Q: What does r2SCAN meta-GGA give for A15 V3Rh?
A: The density of electronic states at ε_F is 0.50 per eV per atom.

Q: What does r2SCAN meta-GGA give for gold neptunium nitride (AuNpN) in P4/nmm?
A: The electric field gradient V_zz at N is 1.09 ×10²¹ V/m², the electric field gradient asymmetry η at the nitrogen nucleus is 0.00, the abs(C_Q) for N is 0.539 MHz and the highest-frequency N NQR line is 0.404 MHz.

Task: estimate the r2SCAN+rVV10 result for lithium thorium telluride (Li2ThTe3) in C2/m.
Answer: E_above_hull 12 meV atom⁻¹, atomization energy per atom 4.14 eV per atom, crystallographic density D_x 5.94 g/cm^3 and ΔH_f (incl. SOC) -1.286 eV per atom

Q: What does r2SCAN meta-GGA give for CaPdNpSe3 in P21/m?
A: The site-projected magnetic moment of Np is 3.46 μB.

Task: estimate the r2SCAN+rVV10 result for C6H4LiNO3 in C2/c.
Answer: n(C 2p) per atom summed over filled states 2.7, normalized first moment of the occupied C 2p projected density of states about the VBM -5.07 eV, n(O 2p) per atom summed over filled states 4.8, normalized first moment of the occupied O 2p projected density of states about the VBM -2.59 eV, n(N 2p) per atom summed over filled states 2.6 and normalized first moment of the occupied N 2p projected density of states about the VBM -6.92 eV

Task: estimate the r2SCAN meta-GGA result for lanthanum palladium antimonide (LaPd4Sb) in Cmmm.
Answer: average volume of lanthanum atoms by Bader partitioning 21.5 Å³, average volume of palladium atoms by Bader partitioning 18.7 Å³ and average volume of antimony atoms by Bader partitioning 20.8 Å³

Q: What does r2SCAN+U give for Cu2SnF8 in C2/m?
A: The absolute value of the spin moment μ_S at the Cu site (SOC included) is 0.80 μB.

Q: What does HSE06 hybrid DFT give for K3PmDy2S6 in C2/m (remark: 4f levels left out)?
A: The calculated band gap is 3.18 eV.

Task: estimate the r2SCAN meta-GGA result for Mg3IrPd2 intermetallic in P4/mmm.
Answer: E_f -0.61 eV per atom

Task: estimate the r2SCAN meta-GGA result for RbBeF3 in P212121.
Answer: average volume per atom 16.2 Å³ per atom

Task: estimate the r2SCAN with spin–orbit coupling result for PdPtS2 in Pmmm.
Answer: r2SCAN-calculated gap including spin-orbit effects 0.16 eV

Task: estimate the r2SCAN+rVV10 result for CoTe2I in P-1.
Answer: perceptual lightness L* 75, color coordinate a* -1, colour coordinate b* 4 and CIE 1976 a,b chroma 5

Q: What does r2SCAN meta-GGA give for Rb2Ga2Sb2O7 in P-3m1?
A: The average volume of rubidium atoms by Bader partitioning is 25.7 Å³, the average volume of gallium atoms by Bader partitioning is 9.2 Å³, the average volume of antimony atoms by Bader partitioning is 27.4 Å³ and the average volume of oxygen atoms by Bader partitioning is 17.5 Å³.

Task: estimate the r2SCAN meta-GGA result for Sm2Co15Ga2 intermetallic in R-3m.
Answer: n(Ga 4p) per atom summed over filled states 2.6 and centroid of the occupied Ga 4p PDOS (E_F = 0) -4.41 eV

Q: What does r2SCAN meta-GGA give for CaCu4Al intermetallic in Cmmm?
A: The nearest-neighbour bond length d(Cu–Al) is 2.50 angstrom, the Cu–Cu nearest-neighbor distance is 2.52 angstrom and the nearest-neighbour bond length d(Ca–Cu) is 2.94 angstrom.

Q: What does r2SCAN+rVV10 give for C32H28Cl2CuN4O2 in P-1?
A: The average volume per atom is 9.7 Å³ per atom.

Task: estimate the r2SCAN meta-GGA result for CrPt6Sn intermetallic in P4/mmm.
Answer: ε_2 at 0.5 eV excluding the intraband (Drude) term 68, ε_2 at 0.75 eV excluding the intraband (Drude) term 38, ε_2 at 1 eV excluding the intraband (Drude) term 30, ε_2 at 1.25 eV excluding the intraband (Drude) term 29, ε_2 at 1.5 eV excluding the intraband (Drude) term 33 and ε_2 at 2 eV excluding the intraband (Drude) term 28

Q: What does r2SCAN+rVV10 give for potassium zirconium telluride (K2ZrTe3) in P2_1/c?
A: The modulus of elasticity in shear is 6.9 GPa, the Young's modulus is 18.2 GPa, the ν is 0.33, the crystallographic density D_x is 4.29 g/cm^3, the modulus of hydrostatic compression is 15.7 GPa and the universal anisotropy factor A_U is 4.2.

Task: estimate the r2SCAN meta-GGA result for calcium silver ruthenium oxide (Ca2Ag3RuO6) in C2/m.
Answer: elastic stiffness constant C46 -1.9 GPa

Q: What does r2SCAN meta-GGA give for ScAu2Al2 in I4/mmm?
A: The density of electronic states at ε_F is 0.56 per eV per atom.

Q: What does r2SCAN+rVV10 give for Cs2CaCdBi2 intermetallic in P-4m2?
A: The electric field gradient V_zz at Cs is -2.18 ×10²¹ V/m², the electric field gradient asymmetry η at the cesium nucleus is 0.19, the abs(C_Q) for Cs is 0.181 MHz, the highest-frequency Cs NQR line is 0.039 MHz, the electric field gradient V_zz at Ca is 0.26 ×10²¹ V/m² and the electric field gradient asymmetry η at the calcium nucleus is 0.00.

Task: estimate the HSE06 hybrid DFT result for Rb2Cu(CO3)2 in C2/m.
Answer: calculated E_g (direct) 3.84 eV

Q: What does r2SCAN meta-GGA give for VMoNi6 in Pmm2?
A: The avg. Bader charge (V) is 1.18 e, the avg. Bader charge (Mo) is 0.78 e and the avg. Bader charge (Ni) is -0.33 e.

Task: estimate the r2SCAN meta-GGA result for MgNiIrIn intermetallic in F-43m.
Answer: nearest-neighbour bond length d(Mg–Ir) 2.71 angstrom, nearest-neighbour bond length d(Mg–Ni) 2.71 angstrom and nearest-neighbour bond length d(Ni–In) 2.71 angstrom